We ran DFT (r2SCAN) on the (100) surface of Ag2TeS [Cmc21] (8.9 Å film) and found that its CBM depth below vacuum is 3.97 eV.

We ran DFT (LDA) on the (010) surface of monoclinic CaLaCuTe3 [P2_1/m] (4.3 Å thick) and found that its CBM depth below vacuum is 3.70 eV.

When the (010) surface of triclinic Cd3Hg2STe4 [P1] (9.0 Å thick) is calculated with vdW-DF2, the CBM depth below vacuum is 4.60 eV.

When the (11-20) surface of rhombohedral Cd2In2O5 [R3m] (7.1 Å thick) is calculated with vdW-DF2, the CBM depth below vacuum is 5.61 eV.